Simulation summary

inverse spinel NiAl₂O₄ in Imma, orthorhombic, neutral missing Al atom (VAl) (6-fold site), 28-atom cell by r²SCAN => average outward movement of the atoms coordinating the defect site 0.177 Å, maximum change in position of a host atom 0.316 Å
Sc3AgZn8 in P3m1 by vdW-DF2 (remark: doubtful) => energy of mixing ΔE_mix (reference states: ScZn₂ and AgZn₂, both in space group P63/mmc) -36.11 meV per atom
HfZr2TiN2 in Amm2 by GGA-PBEsol => DOS within ~0.4 eV of E_F 0.520 states/eV per atom
In₃NSb₂ in I-4m2, tetragonal, neutral missing In atom (VIn) (next to 4 Sb), 30-atom cell by BEEF-vdW => DOS within ~0.4 eV of E_F 0.296 states/eV per atom
YNi₂Sb₂ (yttrium nickel antimonide), thin film exposing the (100) face, about 9 Å thick (on the ordered crystal's own axes) by GGA-PBEsol => DOS within ~0.2 eV of E_F 0.569 states/eV per atom
monoclinic NaSbS2 in C2/c, (001) surface, 8.5 Å film by GGA-PBEsol => VBM depth below vacuum 4.49 eV
intermetallic Y₂Au₃AgGa₄ in P-4m2, tetragonal, neutral Y self-interstitial (Yᵢ), 30-atom cell, from the pure elements by r²SCAN+SOC (remark: doubtful: it includes the strain energy of another functional's geometry) => energy of formation 1.93 eV
intermetallic BaCa₃Pd in P6₃/mmc, hexagonal, (10-10) face, 14.1 Å film by GGA-PBEsol => work function Φ 2.55 eV
BaSrCdAs₂ (barium strontium cadmium arsenide) in Cmc2₁, orthorhombic, (010) face, 8.7 Å film by r²SCAN => γ_surf 0.68 J m⁻²
LaRh₆Ge₃As in P-6m2, hexagonal, Pb on the Ge site (PbGe), 1 in 9 by r²SCAN => lattice parameter a 7.209 Å, length of lattice vector c 3.924 Å, average of the 6 shortest interatomic distances from the doping site 2.687 Å, relative change in mean atomic volume 2.051 %
GdZnPO in R-3m, rhombohedral, (11-20) face, 3.9 Å film by HSE => net magnetic moment μ 1.75 μB/atom
Hf5Zr2C7 in I4/mmm, N substituting for C (next to 2 Hf and 4 Zr), 14.3% N by HISS => DOS within ~0.4 eV of E_F 0.094 states/eV per atom